- CaCdF₆Hg₂ (P4/nmm): PBEsol ρ 7.23 g/cm³
- CuFe2Ge2N5 (C2): r2SCAN volume per atom 11.2 Å^3/atom
- B₄CrMn (P6̄m2): PBE ρ 5.24 g/cm³, formation energy with respect to competing phases 94 meV per atom, cohesion energy 5.81 eV per atom, Fermi-level density of states 0.55 per eV per atom
- RbGd2CuO5 (P4/mbm): PBE formation enthalpy -2.27 eV per atom
- NiSc2TiO6 (R3): r2SCAN+U net magnetization 0.00 Bohr magnetons per atom
- CuIrS₃ (P3m1): r2SCAN net magnetization 0.00 Bohr magnetons per atom
- CPU₂ (P6₃/mmc): r2SCAN ρ 11.05 g/cm³, formation energy with respect to competing phases 189 meV per atom, cohesion energy 6.09 eV per atom, Fermi-level density of states 0.35 per eV per atom
- AsSc₂Se₂Tl (P3̄m1): rev-vdW-DF2 volume per atom 23.8 Å^3/atom
- Cs2MnF4 (Pnma): r2SCAN+U (remark: the magnetic order is undecided) max. atomic moment 4.00 μ_B, net magnetization 0.00 T, ferromagnetic stabilization energy relative to the lowest competing magnetic order 0.0 meV per magnetic atom
- α-INTi (Pmmn): r2SCAN+rVV10 formation enthalpy -1.39 eV per atom
- F₄Sn (I4/mmm): r2SCAN+rVV10 compression modulus 63 GPa
- Fe2GeO4 (Fd-3m): r2SCAN+U maximum spin polarization of the current over all directions 0.0 %, max. AM spin splitting 0.00 eV, mean altermagnetic band splitting 0.000 eV, energy by which the lowest altermagnetic ordering is favored over its best non-AM competitor -6.0 meV per magnetic atom